Simulation summary

| compound | case | method | remark | internuclear distance of the oxygen-hydrogen bond [Å] | internuclear distance of the oxygen-silicon bond [Å] | distance from surface O to the bonded Hf atom of the adsorbate [Å] |
|---|---|---|---|---|---|---|
| α-cristobalite SiO2(101) with 4.9 single silanols per nm² | surface O atom (bonded to H and Si, and to Hf of the adsorbate; level with the adsorbate-free surface's top heavy atom) beside the adsorbed product of the step O-Hf(NEt2)3* → O-HfH(NEt2)2* + EtN=CHMe (earlier: Hf(NEt2)4 binds at O-H and loses NEt2 as HNEt2), coverage 0.61 per nm² | r²SCAN+rVV10 | the product may have lower forms | 0.97 | 1.65 | 2.49 |